Calculated properties

- intermetallic YCu4Ga8 (C2/m, No. 12): r2SCAN+rVV10 density of states within about 0.4 eV of the Fermi energy 0.260 states/eV per atom
- intermetallic SrMg2Sn2 (P4/nmm, No. 129), (100)-oriented surface, 7.1 Å thick film: HISS+SOC computed VBM–CBM gap 0.4 eV